DFT results

Crystal; Space group; System; Method; Remark; Result
BaRh₂Ge₂; I4/mmm, no. 139; (101) facet, d_slab = 3.9 Å; r2SCAN; -; "mean nearest-neighbour distance 2.570 angstrom; slab thickness between the outermost nuclei 3.199 angstrom; shortest nearest-neighbor distance 2.350 angstrom"
Cu₂MoWO₇; P1̄, no. 2; -; PBEsol; doubtful; average electron effective mass 2.32 mₑ